DFT results

[GGA-PBEsol] Zr3TaSi2 (P-3m1): density of states within about 0.2 eV of the Fermi level = 0.640 states/eV per atom
[r²SCAN] beta-Sn (I41/amd), ε = +2.4% along [001], all other strain components zero: density of states within about 0.2 eV of the Fermi level = 0.454 states/eV per atom, mean Fermi velocity = 12.80 10⁵ m/s, uniaxial stress, positive in tension = 1.817 GPa
[vdW-DF-C09] Pb2HgTe3 (Immm): density of states within about 0.2 eV of the Fermi level = 0.277 states/eV per atom
[GGA-PBEsol] Ta-Ir compound Ta2Ir (I4/mmm), +1% uniaxial strain parallel to [001]: density of states within about 0.2 eV of the Fermi level = 0.905 states/eV per atom, mean Fermi velocity = 4.000 10⁵ m/s, energy relative to the unstrained cell = 1.179 meV/atom, uniaxial stress, positive in tension = 2.561 GPa
[r2SCAN+SOC] Co-Ni-Al compound CoNi3Al4 (P4/mmm): density of states within about 0.2 eV of the Fermi level = 0.356 states/eV per atom, largest spin moment on one atom = 1.034 μB, largest orbital moment on one atom, in size = 0.036 μB
[SCAN+rVV10] Mo2PtSe4Te2 (P-6m2): density of states within about 0.2 eV of the Fermi level = 0.236 states/eV per atom
[GGA-PBEsol] NiBa2O2F2 (I4/mmm): density of states within about 0.2 eV of the Fermi level = 0.506 states/eV per atom, spin polarisation near the Fermi level = -79.73 %, largest spin moment on one atom = 0.887 μB
[SCAN] yttrium titanium nitride (YTi2N3) (I4/mmm), -1% biaxial strain parallel to (001) (remark: doubtful: the average over energy may be far from the value at the Fermi level itself, and can even change the other way): density of states within about 0.2 eV of the Fermi level = 0.387 states/eV per atom